Simulation summary

Al2As2Ga2O9 (space group #55), silicon substitutional on gallium (Si_Ga) | r²SCAN with HSE06 band edges | transition level above valence band (+1/0): 3.33 eV | transition level below conduction band (+1/0): 1.67 eV